Computed values

Br₄I₂K₂Te (I4/m), on the lattice of Rb2TeBr4I2
functional: r2SCAN
lowest zone-center optical phonon frequency (negative if imaginary): 15.89 cm-1
average high-frequency dielectric constant: 3.890
long-wavelength refractive index n_∞ averaged over polarisation directions: 1.972
birefringence (n_e − n_o): 0.168

Cu₃InO₆Y₂ (C2/m), at 4 GPa
functional: PBEsol
lowest zone-center optical phonon frequency (negative if imaginary): -41.17 cm-1
average high-frequency dielectric constant: 5.278
long-wavelength refractive index n_∞ averaged over polarisation directions: 2.297

Ga₃Si₂Sr₃Zn (P6̄2m)
functional: PBEsol
lowest zone-center optical phonon frequency (negative if imaginary): 62.98 cm-1

CoFeNi (I4mm)
functional: PBEsol
lowest zone-center optical phonon frequency (negative if imaginary): 166.7 cm-1

CaCl₄In₂ (C2/m)
functional: rVV10
lowest zone-center optical phonon frequency (negative if imaginary): 25.11 cm-1

CuScTe₂ (R3m)
functional: MACE-MPA-0 (machine-learned potential)
lowest zone-center optical phonon frequency (negative if imaginary): 66.49 cm-1

MoIr5 (Cmmm)
functional: PET-OMat-S (machine-learned potential)
lowest zone-center optical phonon frequency (negative if imaginary): 96.28 cm-1

STa (P6₃/mmc)
functional: HSE06
lowest zone-center optical phonon frequency (negative if imaginary): 106.2 cm-1

Al₇Zr (Fm3̄m)
functional: PBEsol
lowest zone-center optical phonon frequency (negative if imaginary): 87.50 cm-1
electron-phonon coupling constant λ: 0.623
300 K electron mean free path: 6.520 nm

Al₃Co₂Ni (C2/m)
functional: PBEsol
lowest zone-center optical phonon frequency (negative if imaginary): 161.0 cm-1

MgCd3Te4 (Pmm2), +1.2% shear strain between [001] and [010]
functional: HSE06
lowest zone-center optical phonon frequency (negative if imaginary): 35.21 cm-1

Fe₂GaMn (Fm3̄m)
functional: PBEsol
remark: not the ground state
lowest zone-center optical phonon frequency (negative if imaginary): 232.9 cm-1

Cd₃HgO₄ (Pmmm), -1.5% uniaxial strain along [010]
functional: BEEF-vdW
lowest zone-center optical phonon frequency (negative if imaginary): 67.66 cm-1

rock-salt NY, +3% uniaxial strain along [001], other dimensions held
functional: r2SCAN
lowest zone-center optical phonon frequency (negative if imaginary): 52.24 cm-1

Ca₂O₄Sn (Pbam), +1.5% biaxial strain in the (001) plane
functional: HISS
lowest zone-center optical phonon frequency (negative if imaginary): 107.3 cm-1

AuCuIn₂Se₄ (I4̄)
functional: PBEsol
lowest zone-center optical phonon frequency (negative if imaginary): 17.60 cm-1

Co₂Sb₂Ta (P3̄m1)
functional: PBEsol
lowest zone-center optical phonon frequency (negative if imaginary): 98.37 cm-1

AlGaIn₂P₄ (P3m1), at 6 GPa
functional: GAM
lowest zone-center optical phonon frequency (negative if imaginary): 49.15 cm-1

Se₃SiTl₂ (P1̄)
functional: HSE06
lowest zone-center optical phonon frequency (negative if imaginary): 22.90 cm-1

La₂SeSn (P4/mmm)
functional: PBEsol
lowest zone-center optical phonon frequency (negative if imaginary): 62.16 cm-1

Pb5C4Ge (I-4m2), +1% biaxial strain in the (001) plane, other dimensions held
functional: PBEsol
lowest zone-center optical phonon frequency (negative if imaginary): 29.57 cm-1

Ba2Bi3 (Immm)
functional: PBEsol
lowest zone-center optical phonon frequency (negative if imaginary): 36.58 cm-1

LaCuAs2 (R-3m)
functional: r2SCAN
lowest zone-center optical phonon frequency (negative if imaginary): 93.37 cm-1

CdSe₄Zn₃ (P4̄m2), +0.75% biaxial strain in the (110) plane
functional: PBEsol
lowest zone-center optical phonon frequency (negative if imaginary): 43.80 cm-1